Simulation summary

1. organosilicate glass (SiCOH) with two methyl groups to three Si (modelled as Si27C18O45H54), one NO molecule, at one cell's bottleneck, centred 1.87 Å from the nearest atom of the undisturbed glass, closest contact O to H 2.32 Å: r²SCAN on r²SCAN+rVV10 geometries (remark: not checked against measurements; the glass is a bond-switching model; the search can miss sites where the gas takes an electron or reacts) ETS − E_gas for permeation (TS: highest point of the easiest path through the glass, gas: free-gas reference state) 0.53 eV, diffusion activation energy ED (maximum along the most favourable pathway through the glass, measured from the most stable site) 0.59 eV
2. amorphous SiO2 of low density, one Kr atom: r²SCAN+rVV10 (remark: not checked against measurements; the glass is a bond-switching model) median percolation barrier for permeation through 5 glass cells, each measured from the free gas 0.12 eV, zero-point-corrected permeation barrier (maximum along the most favorable pathway through the glass, referenced to the isolated gas-phase species, median of 5 simulation cells) 0.14 eV, median Ea for diffusion (highest transition state on the easiest route through the glass vs. the most stable site, n = 5 cells) 0.45 eV, activation energy for diffusion with ZPE correction (peak of the most favourable route through the glass, measured from the lowest-energy site, median across 5 cells) 0.46 eV